Q: What does DFT-r2SCAN give for Hf3NbRu2 (space group I-4m2, tetragonal) (remark: doubtful)?
A: The energy of mixing from Hf2Ru and Nb2Ru in the P4/mmm structure is 8.396 meV/atom.